The point defect $\mathrm{He_{i}}$ in cobalt (P6$_3$/mmc) (ferromagnetic, another low site, He next to 4 Co, 1.39 Å from the nearest ideal Co site) was studied in RPBE, where its shortest He-Co distance equals 1.72 Å.